First-principles data

With r2SCAN+rVV10, we obtain for GaTeSe2 [P1] an occupation n_4s per Ga atom of 1.1, a normalized first moment of the occupied Ga 4s projected density of states about the VBM of -7.92 eV, an occupation n_4p per Ga atom of 1.7, an occupation n_5s per Te atom of 1.9, a normalized first moment of the occupied Te 5s projected density of states about the VBM of -11.24 eV and an occupation n_5p per Te atom of 3.8.